formula	space group	method	square of the largest thickness-shear coupling factor k [%]	largest effective e31 of a substrate-clamped film [C/m²]	highest piezoelectric harvester figure of merit [GPa]
GaAlP2	I-42d	r²SCAN	0.1	0.07	0